We ran LC-ωPBE-D3(BJ)/SMD//B3LYP-D4 on the reaction Si(OH)3-OZr(OH)3 + H2O assisted by H3PO4 (aqueous Si–O cleavage, Zr silicate cluster model) (3 further explicit waters, etchant at 1 mol/L, associative path) (remark: this method missed its lab check; in ωB97M-V/SMD it lies below a neighboring minimum, so is no barrier from that side; includes the metal's uptake of water; the metal may hold too few waters; forms with a further bridge, which can be much lower, were left out) and found that its free energy of the hydrogen-transfer transition state TS2 with respect to the isolated reactants at 25 °C is 3.0 kJ mol⁻¹.
When silicon–carbon bond cleavage by HF under aqueous conditions for SiC or SiCO modeled as the cluster Si(CH2SiH3)2(OH)-CH2SiH3 (3 further explicit waters, etchant at 1 mol/L, dissociative path) is calculated with ωB97M-V/SMD//B3LYP-D4 (remark: this method missed its lab check; no saddle was found, so a constrained structure stands in for it; in ωB97M-V/SMD it lies below a neighboring minimum, so is no barrier from that side), the ΔG_TS2 relative to the free reactants (Si-C breaking with H transfer, T = 25 °C) is 131.8 kJ mol⁻¹.
We ran ωB97M-V/C-PCM//B3LYP-D4 on the splitting of the SiF2-Si bond by HF2⁻ at a (100)-type edge atom of a water-solvated ten-atom silicon cage with dangling bonds saturated by hydrogen (3 further explicit waters, etchant at 1 mol/L, associative path) (remark: this method missed its lab check; no saddle was found, so a constrained structure stands in for it) and found that its Gibbs free energy of TS2 (Si–Si bond cleavage) relative to the separated reactants at 25 °C is 38.8 kJ mol⁻¹.
When the aqueous cleavage of the Si-N bond of Si(NH2)2(OH)-NHSiH3 (a cluster model of silicon nitride) by water (helped by H2SO4) (3 further explicit waters, etchant at 1 mol/L, its parts already together, associative path) is calculated with ωB97M-V/SMD//B3LYP-D4 (remark: this method missed its lab check; in ωB97M-V/SMD it lies below a neighboring minimum, so is no barrier from that side), the free energy of the hydrogen-transfer transition state TS2 with respect to the isolated reactants at 25 °C is -61.4 kJ mol⁻¹ and the free energy of the H-transfer transition state TS4 relative to the isolated reactants at 25 °C is -54.1 kJ mol⁻¹.
We ran ωB97M-V/SMD//B3LYP-D4 on the aqueous cleavage of the Si-O bond of Si(OH)2-O in the ring Si(OH)2O(Si(OH)2O)3 (a cluster model of SiO2) by water (3 further explicit waters, in pure water, associative path) (remark: this method missed its lab check; in ωB97M-V/SMD it lies below a neighboring minimum, so is no barrier from that side) and found that its free energy of the hydrogen-transfer transition state TS2 with respect to the isolated reactants at 25 °C is 70.2 kJ mol⁻¹ and its free energy of the Si–O bond-breaking transition state TS4 relative to the isolated reactants at 25 °C is 57.9 kJ mol⁻¹.
When the aqueous cleavage of the Si-Ge bond of SiH(SiH3)2-GeH3 (a cluster model of SiGe) by F⁻ (3 further explicit waters, etchant at 1 mol/L, associative path) is calculated with LC-ωPBE-D3(BJ)/SMD//B3LYP-D4 (remark: this method missed its lab check; no saddle was found, so a constrained structure stands in for it), the free energy of the second transition state (Si–Ge bond breaking) relative to the isolated reactants at 25 °C is 120.8 kJ mol⁻¹.
When the aqueous-phase hydrolysis of the Si-Ge linkage by water in the SiH(GeH3)(OH)-GeH3 cluster representing SiGe (3 further explicit waters, in pure water, direct path with no adduct) is calculated with DLPNO-CCSD(T)/CBS//B3LYP-D4 plus ωB97M-V/SMD solvation (remark: this method missed its lab check; in ωB97M-V/SMD it lies below a neighboring minimum, so is no barrier from that side), the free energy of the hydrogen-transfer transition state TS2 with respect to the isolated reactants at 25 °C is 69.4 kJ mol⁻¹.
When H3O⁺-assisted hydrolysis of Si(OH)2F–OSiH3 (a cluster mimicking SiO2) at the Si–O bond in water (1 further explicit water, etchant at 1 mol/L, associative path) is calculated with ωB97M-V/SMD//B3LYP-D4 (remark: this method missed its lab check; a structure keeps a stray imaginary mode; with so few waters the separated reactants lie too high, so the etchant seems too reactive), the free-energy change from the separated reactants to the second transition state (Si–O bond scission accompanied by hydrogen transfer) at 25 °C is 81.3 kJ mol⁻¹.
When the aqueous cleavage of the Si-O bond of SiF-O at a corner of the cage Si4O6, whose other corners bear H (a cluster model of SiO2) by HF with H3O⁺ (3 further explicit waters, etchant at 1 mol/L, its parts already together, associative path) is calculated with r2SCAN-D4/SMD//B3LYP-D4 (remark: this method missed its lab check; in ωB97M-V/SMD it lies below a neighboring minimum, so is no barrier from that side), the free-energy change from the separated reactants to the second transition state (Si–O bond scission accompanied by hydrogen transfer) at 25 °C is 19.0 kJ mol⁻¹.
When the aqueous cleavage of the Si-O bond of Si(OSiH3)2(CH3)-OSiH3 (a cluster model of a low-k organosilicate) by HF (3 further explicit waters, etchant at 1 mol/L, associative path) is calculated with ωB97M-V/SMD//B3LYP-D4 (remark: this method missed its lab check; in ωB97M-V/SMD it lies below a neighboring minimum, so is no barrier from that side), the free-energy change from the separated reactants to the second transition state (Si–O bond scission accompanied by hydrogen transfer) at 25 °C is 61.3 kJ mol⁻¹.
We ran ωB97M-V/SMD//B3LYP-D4 on aqueous-phase scission of the germanium–oxygen bond in GeCl(OH)2-OGeH3 (a molecular model for GeO2) by HCl (3 further explicit waters, etchant at 1 mol/L, its parts already together, associative path) (remark: this method missed its lab check; in ωB97M-V/SMD it lies below a neighboring minimum, so is no barrier from that side) and found that its free energy of the hydrogen-transfer transition state TS2 with respect to the isolated reactants at 25 °C is 21.5 kJ mol⁻¹.
When the aqueous cleavage of the Si-Ge bond of SiH2(GeH3)-GeH3 (a cluster model of SiGe) by HF2⁻ (3 further explicit waters, etchant at 1 mol/L, associative path) is calculated with DLPNO-CCSD(T)/CBS//B3LYP-D4 plus ωB97M-V/SMD solvation (remark: this method missed its lab check; no saddle was found, so a constrained structure stands in for it), the free energy of the second transition state (Si–Ge bond breaking) relative to the isolated reactants at 25 °C is 83.2 kJ mol⁻¹.
We ran r2SCAN-D4/SMD//B3LYP-D4 on Zr–N bond cleavage in Zr(OH)3-NHZr(OH)3 (a cluster model of an oxidized zirconium nitride surface) by H3PO4 in aqueous solution (3 further explicit waters, etchant at 1 mol/L, a path on which the metal first binds the new group) (remark: this method missed its lab check; no saddle was found, so a constrained structure stands in for it; includes the metal's uptake of water; the metal may hold too few waters; forms with a further bridge, which can be much lower, were left out) and found that its free energy of the second transition state (Zr–N bond breaking) relative to the isolated reactants at 25 °C is -127.1 kJ mol⁻¹.
We ran PBE0-D3(BJ)/SMD//B3LYP-D4 on the aqueous cleavage of the Si-O bond of Si(OH)3-OZr(OH)3 (a cluster model of a silicate of Zr) by acid hydrolysis with H3O⁺ (3 further explicit waters, etchant at 1 mol/L, associative path) (remark: this method missed its lab check; in ωB97M-V/SMD it lies below a neighboring minimum, so is no barrier from that side; includes the metal's uptake of water; the metal may hold too few waters; forms with a further bridge, which can be much lower, were left out) and found that its free energy of the hydrogen-transfer transition state TS2 with respect to the isolated reactants at 25 °C is 19.9 kJ mol⁻¹.
We ran ωB97M-V/SMD//B3LYP-D4 on H3O⁺-assisted cleavage of the Si–O bond by HF in water for the Si(OH)3-OSi(OH)F2 cluster model of SiO2 (3 further explicit waters, etchant at 1 mol/L, its parts already together, associative path) (remark: this method missed its lab check; in ωB97M-V/SMD it lies below a neighboring minimum, so is no barrier from that side) and found that its free energy of the hydrogen-transfer transition state TS2 with respect to the isolated reactants at 25 °C is 24.3 kJ mol⁻¹.
We ran ωB97M-V/SMD//B3LYP-D4 on F⁻-mediated Si–Si scission of SiH2(OH)-Si(SiH3)2GeH3 (a cluster representing SiGe) in aqueous medium (3 further explicit waters, etchant at 1 mol/L, associative path) (remark: this method missed its lab check; in ωB97M-V/SMD it lies below a neighboring minimum, so is no barrier from that side; the vibrations don't confirm a saddle) and found that its Gibbs free energy of TS2 (Si–Si bond cleavage) relative to the separated reactants at 25 °C is 26.2 kJ mol⁻¹.
We ran LC-ωPBE-D3(BJ)/SMD//B3LYP-D4 on the bond-cleaving attack of HF, accompanied by H3PO4, on the Si–N bond of the Si3N4 cluster model Si(NH2)3-N(SiH3)2 in water (3 further explicit waters, etchant at 1 mol/L, its parts already together, associative path) (remark: this method missed its lab check; in ωB97M-V/SMD it lies below a neighboring minimum, so is no barrier from that side) and found that its free energy of the hydrogen-transfer transition state TS2 with respect to the isolated reactants at 25 °C is -57.5 kJ mol⁻¹.
We ran ωB97M-V/SMD//B3LYP-D4 on the aqueous cleavage of the Si-O bond of Si-OH at a corner of the cage Si4O6, whose other corners bear H (a cluster model of SiO2) by HF with H3O⁺ (3 further explicit waters, etchant at 1 mol/L, its parts already together, associative path) (remark: this method missed its lab check; in ωB97M-V/SMD it lies below a neighboring minimum, so is no barrier from that side) and found that its free energy of the hydrogen-transfer transition state TS2 with respect to the isolated reactants at 25 °C is 34.6 kJ mol⁻¹.
When the aqueous cleavage of the Si-Ge bond of SiF3-GeH3 (a cluster model of SiGe) by OH⁻ (3 further explicit waters, etchant at 1 mol/L, associative path) is calculated with ωB97M-V/SMD//B3LYP-D4 (remark: this method missed its lab check; in ωB97M-V/SMD it lies below a neighboring minimum, so is no barrier from that side), the G(TS2, 2 H transfers) − G(separated reactants) at 25 °C is 16.9 kJ mol⁻¹ and the G_rel (TS5, H transfer, 25 °C, zero at separated reactants) is -44.5 kJ mol⁻¹.
When the aqueous cleavage of the Si-Cl bond of Si(SiH3)3-Cl (a cluster model of silicon after a halogen's etch) by F⁻ (3 further explicit waters, etchant at 1 mol/L, associative path) is calculated with r2SCAN-D4/SMD//B3LYP-D4 (remark: this method missed its lab check; no saddle was found, so a constrained structure stands in for it), the free energy of the second transition state (Si–Cl bond breaking) relative to the isolated reactants at 25 °C is 29.2 kJ mol⁻¹.
We ran LC-ωPBE-D3(BJ)/SMD//B3LYP-D4 on aqueous-phase scission of the silicon–nitrogen bond in Si(NH2)3-NHSi(CH3)3 (a molecular model for SiCN) by HF (3 further explicit waters, etchant at 1 mol/L, associative path) (remark: this method missed its lab check; in ωB97M-V/SMD it lies below a neighboring minimum, so is no barrier from that side) and found that its free energy of the hydrogen-transfer transition state TS2 with respect to the isolated reactants at 25 °C is -21.5 kJ mol⁻¹.
When the aqueous cleavage of the Ge-Si bond of GeH(SiH3)F-SiH3 (a cluster model of SiGe) by F⁻ (3 further explicit waters, etchant at 1 mol/L, associative path) is calculated with LC-ωPBE-D3(BJ)/SMD//B3LYP-D4 (remark: this method missed its lab check; no saddle was found, so a constrained structure stands in for it), the Gibbs energy of the second transition state relative to the separated reactants (Ge-O forms and Ge-Si breaks, 25 °C) is 162.4 kJ/mol.
When aqueous-phase Si-N cleavage by HF + AcOH in Si(NH2)3-NH2 (SiN cluster model) (3 further explicit waters, etchant at 1 mol/L, its parts already together, associative path) is calculated with ωB97M-V/C-PCM//B3LYP-D4 (remark: this method missed its lab check; in ωB97M-V/SMD it lies below a neighboring minimum, so is no barrier from that side), the free energy of the hydrogen-transfer transition state TS2 with respect to the isolated reactants at 25 °C is -34.0 kJ mol⁻¹, the Gibbs free energy of TS3 (Si-O bond formation) relative to the separated reactants at 25 °C is -27.7 kJ mol⁻¹ and the free energy of the H-transfer transition state TS4 relative to the isolated reactants at 25 °C is -44.8 kJ mol⁻¹.
We ran ωB97M-V/SMD//B3LYP-D4 on aqueous-phase scission of the molybdenum–oxygen bond in MoO2(OH)-OMoO2OH (a molecular model for MoO3) by NH3 (3 further explicit waters, etchant at 1 mol/L, a path on which the metal first binds the new group) (remark: this method missed its lab check; the vibrations don't confirm a saddle; includes the metal's uptake of water; the metal may hold too few waters; forms with a further bridge, which can be much lower, were left out) and found that its free energy of the second transition state (Mo–O bond breaking) relative to the isolated reactants at 25 °C is 9.5 kJ mol⁻¹.